DFT-r2SCAN run on Bi3O2(PO4)2 (space group P-1) finished: B/G = 1.64, longitudinal wave velocity = 4.22 km/s, transverse sound velocity = 2.45 km/s, average sound velocity = 2.72 km/s, Debye temp. = 343 K, minimal lattice thermal conductivity (k_min) = 0.91 W/mK